| Compound | Symmetry | Theory | Remark | Energy of mixing from Rb2HgGeSe4 and Cs2HgGeSe4 in the I-4 structure [meV/atom] |
|---|---|---|---|---|
| CsRbHgGeSe4 | #82 | B3LYP | doubtful: it includes the strain energy of another functional's geometry | 11.95 |